First-principles data

[rev-vdW-DF2] I-doped Ir(111) (one substitutional I in the topmost layer), structural relaxation displaces iodine from the site (remark: this method missed its lab check on pure metals; metastable, as the impurity lies lower away from the site): I_Ir defect formation energy with chemical potentials fixed by gas-phase HI minus ½ H2 for I and the elemental solid for Ir = -0.46 eV, impurity segregation energy, E(this site) − E(same site type 4.4 Å deep) = -4.73 eV